Computed values

## C8H6AgN3 (No. 14)
r2SCAN+rVV10 results
elastic constant C11: 118 GPa
elastic constant C12: 11.1 GPa
elastic constant C13: 8.7 GPa
elastic constant C22: 17.0 GPa
elastic constant C23: 14.1 GPa
elastic constant C33: 18.2 GPa

## NaRaBO3 (No. 12)
hybrid DFT (HSE06) results
calculated VBM–CBM gap: 5.24 eV

## NbNiCuAl (No. 216)
DFT (r2SCAN) results
absorptive part of the interband relative permittivity at 3 eV: 17
absorptive part of the interband relative permittivity at 5 eV: 8.7

## Rb2PbO3 (No. 62)
DFT (r2SCAN) results
B/G: 2.40
vl: 3.43 km s⁻¹
transverse acoustic velocity: 1.77 km s⁻¹
average sound velocity: 1.99 km s⁻¹
θD: 217 K
amorphous limit of the lattice thermal conductivity: 0.52 W/mK